Calculated properties

Mg2SeTe (P3m1), -1% biaxial strain in the (0001) plane; GW (G0W0 from PBEsol); calculated E_gap: 3.00 eV
ZrHf3CN3 (Pmmm); r2SCAN+SOC; near-Fermi-level density of states (DOS, window half-width ≈ 0.2 eV): 0.291 states/eV per atom
In4AuAg (P4/mmm); r²SCAN; phonon-limited basal-plane resistivity at room temperature: 8.684 μΩ cm; phonon-induced electrical resistivity in the c direction at room temperature: 8.981 μΩ cm; electron-phonon mass enhancement parameter λ: 0.444; electron mean free path at room temperature: 13.59 nm
Ni4ZrHfB4 (Cmmm); r2SCAN+SOC; calculated E_gap: 0.00 eV
SnSiGe2 (P-4m2), -2.25% biaxial strain in the (001) plane, other dimensions held; r²SCAN; E_strain: 13.54 meV/atom; mean in-plane stress σ_∥ (positive = tensile): -3.929 GPa
Pt3W2 (I4/mmm), on the lattice of Cr2Pt3; GGA-PBEsol (remark: without LO-TO splitting); highest phonon wavenumber at q = 0 (without LO–TO splitting): 248 1/cm
TiSi2C3 (Imm2); LAK (remark: doubtful: it includes the strain energy of another functional's geometry); E_form: -0.18 eV/atom
WZnBa2O6 (Fm-3m), +1.2% biaxial strain in the (110) plane; HSE; calculated direct gap E_g,dir: 4.592 eV; E_strain: 3.072 meV/atom; mean in-plane stress σ_∥ (positive = tensile): 3.009 GPa